| formula | space group | system | functional | remark | electron affinity [eV] |
|---|---|---|---|---|---|
| sodium beryllium phosphide NaBeP | No. 187 | (11-20) face, 9.1 Å thick | PBEsol | - | 3.47 |
| AlBN2 | No. 115 | (1 0 0) face, 9.8 Å thick | HSE06 | - | 2.82 |
| IrSbTe | P213 | (001) surface, 6.4 Å film | LDA | - | 4.61 |
| cesium rubidium scandium fluoride Cs2RbScF6 | No. 225 | (1 1 0) face, 13.2 Å thick | PBEsol | - | 1.42 |
| scandium indium gallium nitride Sc2In2GaN5 | No. 71 | (0 1 0) face, 4.6 Å thick | r2SCAN | - | 3.10 |
| orthorhombic BaCu2S2 | - | (0 0 1) face, 15.3 Å thick | r²SCAN+D4 | - | 2.02 |
| Sn2TeSe6 | - | neutral Sn-on-Se antisite (next to 1 Sn and 2 Te) in a sheet, 27-atom cell | HSE06 | doubtful | 4.70 |
| silicon disulfide | - | 2D form | HISS | - | 4.66 |
| IrBiTe | P213 | (001) surface, 13.0 Å film | TASK | - | 4.11 |
| magnesium sulphide | No. 136 | (1 0 0) face, 10.2 Å thick | TASK | - | 1.38 |
| orthorhombic gadolinium indate | - | (1 0 0) face, 8.8 Å thick | PBEsol | - | 3.96 |
| yttrium sesquisulfide | No. 62 | (0 1 0) face, 3.8 Å thick | r²SCAN+D3(BJ) | - | 3.59 |
| MgZnTe2 | I-42d | (110) surface, 11.1 Å film | r2SCAN | - | 3.18 |
| AgHS | No. 40 | (1 1 0) face, 6.5 Å thick | HSE12s | - | 3.05 |
| Sr2ZnNAs | No. 11 | (0 1 0) face, 8.0 Å thick | HSE06 | - | 2.42 |
| TeSe2 | No. 5 | 2D form, 5L | LDA | - | 4.29 |